Simulation summary

HSE06 run on bixbyite Sc2O3, Ru-for-Sc substitution, at the 8a Wyckoff position with 6 O nearest neighbours, average distance 2.12 Å finished: nearest-neighbour Ru–O distance, charge state +2 = 1.96 Å, Ru off-site displacement, q = +2 = 0.00 Å, nearest-neighbour Ru–O distance, charge state +1 = 2.01 Å, Ru off-site displacement, q = +1 = 0.00 Å, nearest-neighbour Ru–O distance, charge state 0 = 2.06 Å, Ru off-site displacement, q = 0 = 0.00 Å
DD-RSH-CAM run on rhombohedral Pb2ZrTiO6 (R3m, #160), Ru-for-Zr substitution finished: nearest-neighbour Ru–O distance, charge state 0 = 1.86 Å, Ru off-site displacement, q = 0 = 0.20 Å, nearest-neighbour Ru–O distance, charge state -1 = 1.98 Å, Ru off-site displacement, q = -1 = 0.19 Å, nearest-neighbour Ru–O distance, charge state -2 = 2.11 Å, Ru off-site displacement, q = -2 = 0.23 Å
HSE06 run on monoclinic WO3 (P21/c, #14), Ru interstitial finished: nearest-neighbour Ru–O distance, charge state +6 = 1.76 Å, nearest-neighbour Ru–O distance, charge state +5 = 1.94 Å, nearest-neighbour Ru–O distance, charge state +4 = 1.93 Å, nearest-neighbour Ru–O distance, charge state +3 = 1.97 Å, nearest-neighbour Ru–O distance, charge state +2 = 2.02 Å, nearest-neighbour Ru–O distance, charge state +1 = 2.03 Å